DFT results

Q: What does DFT-r2SCAN give for Sr2Ca4N3Cl3 (space group P-3m1)?
A: The mass per unit volume is 3.31 g/cc, the formation energy ΔEcp relative to the most competing phases is 16 meV/atom and the E_coh per atom is 4.28 eV per atom.

Q: What does DFT-r2SCAN give for CdZn2O3 (space group Cc)?
A: The mass per unit volume is 6.15 g/cc, the formation energy ΔEcp relative to the most competing phases is 47 meV/atom and the E_coh per atom is 3.55 eV per atom.

Q: What does r2SCAN+rVV10 give for Ba2YGaTe5 (barium yttrium gallium telluride) (space group Cmc21)?
A: The mass per unit volume is 5.56 g/cc, the formation energy ΔEcp relative to the most competing phases is 0 meV/atom and the E_coh per atom is 4.24 eV per atom.

Task: estimate the DFT-r2SCAN result for K3In2Te4 (potassium indium telluride) (space group Pnnm).
Answer: mass per unit volume 4.04 g/cc, formation energy ΔEcp relative to the most competing phases 47 meV/atom, E_coh per atom 2.74 eV per atom and electronic DOS g(EF) 0.15 per eV per atom

Task: estimate the r2SCAN+rVV10 result for Sr2HfS4 (strontium hafnium sulfide) (space group Pbam).
Answer: mass per unit volume 4.64 g/cc, formation energy ΔEcp relative to the most competing phases 30 meV/atom and E_coh per atom 5.47 eV per atom

Q: What does DFT-r2SCAN give for Fe3GaSi2 (space group P212121)?
A: The mass per unit volume is 6.98 g/cc, the formation energy ΔEcp relative to the most competing phases is 69 meV/atom, the E_coh per atom is 4.52 eV per atom and the electronic DOS g(EF) is 0.47 per eV per atom.

Q: What does DFT-r2SCAN give for V2Mo2O11 (vanadium molybdenum oxide) (space group Cm)?
A: The mass per unit volume is 3.61 g/cc, the formation energy ΔEcp relative to the most competing phases is 56 meV/atom and the E_coh per atom is 5.66 eV per atom.

Q: What does r2SCAN+rVV10 give for Rb2Pb2Se3 (rubidium lead selenide) (space group C2/c)?
A: The mass per unit volume is 5.71 g/cc, the formation energy ΔEcp relative to the most competing phases is -9 meV/atom and the E_coh per atom is 3.23 eV per atom.

Task: estimate the DFT-r2SCAN result for Ca3PbN (space group Pm-3m).
Answer: mass per unit volume 4.81 g/cc, formation energy ΔEcp relative to the most competing phases -8 meV/atom, E_coh per atom 3.70 eV per atom and electronic DOS g(EF) 0.55 per eV per atom

Task: estimate the r2SCAN+rVV10 result for ordered MgSnAs0.5P1.5 (space group C2).
Answer: mass per unit volume 3.71 g/cc, formation energy ΔEcp relative to the most competing phases 2 meV/atom and E_coh per atom 3.44 eV per atom

Q: What does DFT-r2SCAN give for Ba3Te4O11 (space group P-1)?
A: The mass per unit volume is 5.42 g/cc, the formation energy ΔEcp relative to the most competing phases is -16 meV/atom and the E_coh per atom is 4.53 eV per atom.

Q: What does DFT-r2SCAN give for TiNb3C4 (titanium niobium carbide) (space group Cmmm)?
A: The mass per unit volume is 7.08 g/cc, the formation energy ΔEcp relative to the most competing phases is 1 meV/atom, the E_coh per atom is 7.55 eV per atom and the electronic DOS g(EF) is 0.36 per eV per atom.

Q: What does DFT-r2SCAN give for the Nb-Re compound Nb4Re (space group R-3m)?
A: The mass per unit volume is 10.79 g/cc, the formation energy ΔEcp relative to the most competing phases is -14 meV/atom, the E_coh per atom is 6.85 eV per atom and the electronic DOS g(EF) is 0.75 per eV per atom.

Q: What does DFT-r2SCAN give for the Ca-Cd-Zn compound CaCd2Zn (space group Cmcm)?
A: The mass per unit volume is 6.11 g/cc, the formation energy ΔEcp relative to the most competing phases is 13 meV/atom, the E_coh per atom is 1.72 eV per atom and the electronic DOS g(EF) is 0.41 per eV per atom.

Task: estimate the DFT-r2SCAN result for Zr5TiN6 (zirconium titanium nitride) (space group P63/mcm).
Answer: mass per unit volume 6.98 g/cc, formation energy ΔEcp relative to the most competing phases 32 meV/atom, E_coh per atom 7.07 eV per atom and electronic DOS g(EF) 0.14 per eV per atom

Task: estimate the optB86b-vdW result for silicon monotelluride (space group Cmc21).
Answer: mass per unit volume 4.58 g/cc and formation energy ΔEcp relative to the most competing phases 42 meV/atom

Task: estimate the r2SCAN+rVV10 result for B3 aluminum monophosphide.
Answer: mass per unit volume 2.35 g/cc, formation energy ΔEcp relative to the most competing phases -561 meV/atom and E_coh per atom 4.37 eV per atom
Experimentally, AlP (F-43m) has a density of 2.4 g/cm³ (cubic, 300 K) and a cohesive energy of 4.21 eV per atom (atomisation enthalpy).

Task: estimate the DFT-r2SCAN result for LiThCu4 (space group F-43m).
Answer: mass per unit volume 8.77 g/cc, formation energy ΔEcp relative to the most competing phases 2 meV/atom, E_coh per atom 3.97 eV per atom and electronic DOS g(EF) 0.55 per eV per atom

Q: What does rev-vdW-DF2 give for InGeTe3 (space group P-31m)?
A: The mass per unit volume is 5.93 g/cc and the formation energy ΔEcp relative to the most competing phases is 12 meV/atom.

Task: estimate the r2SCAN+rVV10 result for Cd24Be7GaSe32 (cadmium beryllium gallium selenide) (space group P-43m).
Answer: mass per unit volume 5.46 g/cc, formation energy ΔEcp relative to the most competing phases 49 meV/atom, E_coh per atom 3.04 eV per atom and electronic DOS g(EF) 0.09 per eV per atom

Q: What does r2SCAN+rVV10 give for LuRhGe (lutetium rhodium germanide) (space group Pnma)?
A: The mass per unit volume is 11.03 g/cc, the formation energy ΔEcp relative to the most competing phases is -40 meV/atom, the E_coh per atom is 5.88 eV per atom and the electronic DOS g(EF) is 0.34 per eV per atom.

Task: estimate the r2SCAN+rVV10 result for CaCo2AsN (space group Cmcm).
Answer: mass per unit volume 6.10 g/cc, formation energy ΔEcp relative to the most competing phases -53 meV/atom, E_coh per atom 4.62 eV per atom and electronic DOS g(EF) 0.62 per eV per atom

Task: estimate the DFT-PBEsol result for the Ba-Au-Zn compound Ba3Au3Zn2 (space group Cmcm).
Answer: mass per unit volume 8.81 g/cc, formation energy ΔEcp relative to the most competing phases 16 meV/atom and electronic DOS g(EF) 0.72 per eV per atom

Q: What does r2SCAN+rVV10 give for Ag8Cd3Sn4VSe12S4 (space group Cm)?
A: The mass per unit volume is 5.52 g/cc, the formation energy ΔEcp relative to the most competing phases is 74 meV/atom and the E_coh per atom is 3.29 eV per atom.